We ran r2SCAN meta-GGA on the (100) FeNi5Ga2 surface [I4/mmm] (9.2 Å film) and found that its net spin moment is 0.65 μB/atom. When a Pt-for-Ni substitution (site 1 of 3) in MnFe3Ni3 [R3m] (16.7% Pt) is calculated with PBEsol+DMFT, the largest lasting magnetic moment of any d shell in the paramagnetic regime is 2.953 μ_B and the maximum equal-time d-shell moment is 3.310 μ_B. We ran r2SCAN+D4 on the (110) surface of CdSiP2 [I-42d] (18.0 Å film) (remark: doubtful: it includes the strain energy of another functional's geometry) and found that its specific surface energy is 0.93 J m-2. We ran PBEsol+SOC on a Cr-for-vanadium substitution in TaVO5 [Pnma] (1 in 4) and found that its total magnetic moment per cell is 0.999 μ_B, its maximum site-projected spin moment is 0.748 μ_B and its highest atom-resolved orbital moment m_L in absolute value is 0.049 μ_B. We ran DFT-LDA on WPt2Ge3 [Pmc2_1] and found that its near-Fermi-level density of states (DOS, window half-width ≈ 0.4 eV) is 0.250 states/eV per atom. We ran HSE06 hybrid DFT on ordered PuSb0.25P0.75 [Pm-3m] and found that its calculated bandgap is 0.00 eV. We ran BEEF-vdW on a Ta-for-Nb substitution (site 2 of 3) in Nb5Ir4Zn [P4/mmm] (1 in 20) (remark: doubtful: it includes the strain energy of another functional's geometry) and found that its ΔE_sub is -0.07 eV. When a W-for-Hf substitution in Ca2HfIr3 [P6_3/mmc] (16.7% W) is calculated with r2SCAN meta-GGA, the near-Fermi-level density of states (DOS, window half-width ≈ 0.4 eV) is 0.608 states/eV per atom. When the (11-20) Si3CGe2 surface [P3m1] (5.5 Å film) is calculated with rev-vdW-DF2 (remark: doubtful: it includes the strain energy of another functional's geometry), the specific surface energy is 0.84 J m-2. We ran r2SCAN meta-GGA on In8N4P2SbAs [P1] and found that its near-Fermi-level density of states (DOS, window half-width ≈ 0.4 eV) is 0.160 states/eV per atom and its mixing enthalpy with respect to Cm In4N2PAs and Cm In4N2PSb is 7.907 meV atom⁻¹. When a Pt-for-In substitution in rocksalt indium monotelluride (1 in 16) is calculated with vdW-DF3-opt2, the near-Fermi-level density of states (DOS, window half-width ≈ 0.4 eV) is 0.435 states/eV per atom. When the (100) surface of Cs2AuH5 [I4mm] (12.4 Å film) is calculated with TASK, the VBM depth below vacuum is 3.00 eV. When Mg3SSe2 [Cc] is calculated with GGA-PBEsol, the min. optical phonon freq. at Γ (imag. as negative) is 57.07 cm⁻¹, the mean clamped-ion dielectric constant is 4.543 and the polarization-averaged long-wavelength refractive index is 2.131. We ran PET-MAD-S 1.6 (machine-learned potential) on InSnSb [P6_3mc] and found that its volume is 30.4 A^3/atom. When SnGe4 [I41/a] is calculated with SevenNet-l3i5 (machine-learned potential), the min. optical phonon freq. at Γ (imag. as negative) is 64.97 cm⁻¹. We ran HSE06 hybrid DFT on the (010) Bi3SbSe6 surface [P2_1/m] (4.1 Å film) and found that its VBM depth below vacuum is 5.73 eV.